Calculated properties

When the [Rh(H$_{2}$O)$_{6}$]³⁺ complex in water (octahedral, singlet) is calculated with B3LYP-D4/C-PCM with 12 explicit outer waters, the d$_{avg}$(Rh–OH₂) is 2.051 Å, the mean number of solute–H···OH₂ hydrogen bonds to the outer waters is 12 and the average number of H-bonds accepted from outer-shell waters is 3.3.